Task: estimate the r2SCAN result for CoRh6Pt (C2/m).
Answer: elastic modulus c11 432 GPa, elastic modulus c12 192 GPa, elastic modulus c13 158 GPa, elastic modulus c22 372 GPa, elastic modulus c23 208 GPa and elastic modulus c33 437 GPa

Task: estimate the r2SCAN result for rhombohedral Fe-Co compound Fe3Co4 (R3m).
Answer: elastic modulus c11 366 GPa, elastic modulus c12 134 GPa, elastic modulus c13 95.8 GPa, elastic modulus c33 392 GPa, elastic modulus c44 89.5 GPa and elastic modulus c14 37.4 GPa

Q: What does r²SCAN+U give for monoclinic vanadium molybdenum oxide VMoO2 (Pc)?
A: The elastic modulus c46 is -16.3 GPa.

Task: estimate the r2SCAN result for orthorhombic strontium calcium gallium silicide SrCa2Ga2Si2 (Immm).
Answer: elastic modulus c44 36.2 GPa, elastic modulus c55 42.6 GPa and elastic modulus c66 41.7 GPa